Simulation summary

| crystal | system | theory | remark | gas-phase electronic contribution to the activation free energy at 25 °C [kJ mol⁻¹] | continuum solvation contribution to the Gibbs energy of activation at 25 °C [kJ mol⁻¹] | ΔZPE‡ at 25 °C [kJ mol⁻¹] | finite-temperature enthalpy correction to the Gibbs free energy barrier (without ZPVE) at 25 °C [kJ mol⁻¹] | entropic contribution (−TΔS‡) to the Gibbs free energy of activation at 25 °C [kJ mol⁻¹] |
|---|---|---|---|---|---|---|---|---|
| aqueous Al(OH)F(H2O)-OAl(OH)2(H2O) + HCl reaction (Al–O cleavage, Al2O3 cluster model) | 3 further explicit waters, etchant at 1 mol/L, its parts already together, a path on which the metal first binds the new group | ωB97M-V/SMD//B3LYP-D4 | this method missed its lab check; the metal has fewer neighbors than in many solids, so may react far more easily than its film; the metal may hold too few waters; ωB97M-V's barriers on metals are below measured ones; forms with a further bridge, which can be much lower, were left out | 78.2 | -8.9 | -4.4 | 1.2 | -3.1 |
| HF2⁻ attack on the Si-O bond of Si(OH)2-O in the Si(OH)2O(SiH2O)4 ring, a cluster model of SiO2, in water | 3 further explicit waters, etchant at 1 mol/L, associative path | ωB97M-V/SMD//B3LYP-D4 | this method missed its lab check; rough, as its top isn't a saddle | -79.8 | 53.8 | 7.7 | 0.3 | 56.6 |
| oxidation of the Ge–Si bond in SiGe (modeled by the cluster GeH(OH)2-SiH3) by H2O2 combined with NH3 in aqueous solution | 3 further explicit waters, etchant at 1 mol/L, its parts already together, multistep oxidation | ωB97M-V/SMD//B3LYP-D4 | this method missed its lab check; ωB97M-V's barriers for Ge and SiGe are far above those from measured etch rates | -18.4 | 5.3 | 9.4 | -1.5 | 58.5 |
| scission of the silicon–oxygen bond of Si(OH)3-OCH3, a cluster model of deposited SiO2, by H3PO4 in water | 3 further explicit waters, etchant at 1 mol/L, associative path | ωB97M-V/SMD//B3LYP-D4 | this method missed its lab check | -74.3 | 72.5 | 7.8 | -6.0 | 66.7 |